Ti4BiN2S (P-6m2), (11-20) slab, 8.0-Å-thick slab / HSE (remark: doubtful: it includes the strain energy of another functional's geometry) / surface energy: 1.41 J/m²
Ti4VGa5 (P4/mmm), (110) surface, 3.9 Å film / r²SCAN (remark: doubtful: the cells may be in different spin or electronic states, so their differences needn't come from the stated change) / surface energy: 1.45 J/m²
LuCu2Si2 (I4/mmm), (100) slab, 7.7-Å-thick slab / GGA-PBEsol / surface energy: 1.90 J/m²
MoIr8 (I4/mmm), (100) slab, 12.2-Å-thick slab / HSE (remark: doubtful: it includes the strain energy of another functional's geometry) / surface energy: 3.41 J/m²
AuSn2Sb (R-3m), (11-20) slab, 4.2-Å-thick slab / LDA (remark: doubtful: it includes the strain energy of another functional's geometry) / surface energy: 0.68 J/m²
Ta6W5Al (Immm), (001) slab, 20.5-Å-thick slab / r²SCAN+rVV10 / surface energy: 3.48 J/m²
Sc2CuGa3 (P3m1), (11-20) surface, 10.5 Å film / PET-OMAD-S (machine-learned potential) / surface energy: 1.49 J/m²
MoVC2 (P-3m1), (10-10) surface, 12.4 Å film / PET-OMat-S (machine-learned potential) / surface energy: 2.00 J/m²
NaSO2 (P2/c), (001) slab, 5.8-Å-thick slab / GGA-PBEsol / surface energy: 0.17 J/m²
Ti5CN4 (I4/mmm), (110) slab, 4.2-Å-thick slab / GGA-PBEsol / surface energy: 1.69 J/m²
Sc4SiSe3 (I4/mmm), (100) slab, 10.8-Å-thick slab / r²SCAN / surface energy: 0.62 J/m²
In5Sn2 (C2/m), (001) slab, 14.7-Å-thick slab / PET-OMAD-S (machine-learned potential) / surface energy: 0.46 J/m²
Fe3Ge (Fm-3m), (110) slab, 6.0-Å-thick slab / GGA-PBEsol / surface energy: 2.18 J/m²
SrPdAl3 (I4mm), (100) slab, 13.0-Å-thick slab / MACE-MPA-0 (machine-learned potential) / surface energy: 0.96 J/m²
HgSbTeI (Cm), (010) slab, 8.5-Å-thick slab / rVV10 (remark: doubtful: it includes the strain energy of another functional's geometry) / surface energy: 0.41 J/m²
Ti2MoAl3 (Cmmm), (100) slab, 4.1-Å-thick slab / EAM (force field) / surface energy: 1.30 J/m²
AuAg4In (P3m1), (11-20) slab, 7.4-Å-thick slab / HSEsol (remark: doubtful: it includes the strain energy of another functional's geometry) / surface energy: 0.86 J/m²
Ti2Al (Pnma), (100) surface, 10.2 Å film / r²SCAN+D3(BJ) / surface energy: 2.49 J/m²
CaGaI3 (C2/m), (110) surface, 19.4 Å film / r²SCAN / surface energy: 0.18 J/m²
ZrNi2Sn (Fm-3m), (110) surface, 11.0 Å film / BEEF-vdW / surface energy: 1.54 J/m²
HfTa5Mn6 (Cmmm), (010) slab, 19.4-Å-thick slab / GGA-PBEsol / surface energy: 3.19 J/m²
ScAlGe (P4/nmm), (100) surface, 15.4 Å film / HISS (remark: doubtful: it includes the strain energy of another functional's geometry) / surface energy: 1.22 J/m²
La2AgSn2 (P4/mbm), (100) surface, 11.4 Å film / GGA-PBEsol / surface energy: 1.02 J/m²
Ca3NiIn3Ge2 (P-62m), (10-10) slab, 18.9-Å-thick slab / LDA (remark: doubtful: it includes the strain energy of another functional's geometry) / surface energy: 1.09 J/m²
MgPt2Al (I4/mmm), (100) slab, 8.2-Å-thick slab / vdW-DF3-opt2 (remark: doubtful: it includes the strain energy of another functional's geometry) / surface energy: 1.57 J/m²
Ag3Zn3In (P6_3/m), (0001) slab, 4.6-Å-thick slab / HSE (remark: doubtful: it includes the strain energy of another functional's geometry) / surface energy: 0.67 J/m²
Mg2LaZn2 (I4/mmm), (100) slab, 6.5-Å-thick slab / LDA (remark: doubtful: it includes the strain energy of another functional's geometry) / surface energy: 1.03 J/m²
Au8Ag3Al2 (Cmmm), (010) surface, 22.4 Å film / HSE12 (remark: doubtful: it includes the strain energy of another functional's geometry) / surface energy: 1.10 J/m²
TiMnSb (P4/nmm), (001) surface, 12.1 Å film / GAM / surface energy: 0.36 J/m²
Ti3TaMo8 (Immm), (001) surface, 4.8 Å film / GGA-PBEsol / surface energy: 3.86 J/m²
zirconium dodecaboride (ZrB12) (Fm-3m), (001) slab, 7.4-Å-thick slab / r²SCAN / surface energy: 4.03 J/m²
Ti6C5O (C2/m), (010) slab, 9.1-Å-thick slab / MACE-MPA-0 (machine-learned potential) / surface energy: 3.94 J/m²